Crystal; Space group; Theory; Result
tetragonal Zn5AuCu2; I4/mmm; HSE12s; calculated band-gap energy 0.00 eV
tetragonal ScSbO4; I4_1/a; r2SCAN; lowest optical-branch frequency at the BZ center (negative for an imaginary mode) -94.85 cm⁻¹